When rhombohedral HfAl2BaO6 in R32, no. 155 is calculated with DFT (LDA) (remark: doubtful: it includes the strain energy of another functional's geometry), the ΔEf is -3.29 eV atom⁻¹.
When a two-dimensional structure of Sn2SO (+1% biaxial strain in its plane) is calculated with HSE06@PBE, the computed direct band gap is 2.228 eV.
When trigonal Zn2MgO3 in P3m1, no. 156 (+0.75% biaxial strain in the (0001) plane) is calculated with DFT-r2SCAN, the lattice parameter a is 3.277 Å, the cell parameter along the c axis is 15.38 Å, the theoretical density is 4.712 g/cm³, the mean NN distance is 1.978 Å, the minimum distance from Mg to its nearest neighbors is 1.966 Å and the distance from Mg to its farthest first-shell neighbor is 1.981 Å.
When trigonal Cd2STe in P3m1, no. 156 (+4.5% biaxial strain in the (0001) plane) is calculated with DFT (LDA) (remark: doubtful: the gap is so narrow that the bands may be crossed or inverted), the computed direct band gap is 0.068 eV.
When trigonal Sc2YLaO6 in P-3m1, no. 164 is calculated with MACE-MPA-0+D3(BJ) (machine-learned potential), the volume is 14.3 Å³/atom.
We ran SCAN on a two-dimensional structure of Sb2S3 (+1% biaxial strain in its plane) and found that its computed direct band gap is 1.180 eV.
When monoclinic AlSc2N3 in Cm, no. 8 is calculated with DFT-PBEsol, the directionally averaged hole effective mass (harmonic mean) is 0.421 m_0.
We ran LAK on monoclinic Al8ZrBa in C2/m, no. 12 and found that its mean density of states in a window of roughly ±0.2 eV centred on EF is 0.329 states/eV per atom.